First-principles data

Formula; System; Functional; Remark; Kinetic energy of the CuO centre-of-mass motion normal to the surface after 10.03 fs [eV]; Kinetic energy of the CuO centre-of-mass motion normal to the surface after 21.1 fs [eV]; Kinetic energy of the CuO centre-of-mass motion normal to the surface after 32.97 fs [eV]; Kinetic energy of the CuO centre-of-mass motion normal to the surface after 48.4 fs [eV]; Kinetic energy of the CuO centre-of-mass motion normal to the surface after 63.94 fs [eV]; Kinetic energy of the CuO centre-of-mass motion normal to the surface after 81.58 fs [eV]
clean Cu(111) surface after addition of 9.1 O/nm²; recoil ejection of CuO from the surface, whole CuO group kicked away from the surface along its normal, ligands shared with neighbours included, 6 Cu-Cu, 1 Cu-O and 2 O-Cu surface bonds, Cu 0.75 Å below the topmost atom, 0.66 nm² slab cell at 0 K, single trajectory, 11.09 eV recoil; r2SCAN molecular dynamics; may be off, as the trajectory didn't conserve energy well; 9.96; 8.01; 6.34; 4.54; 3.20; 2.33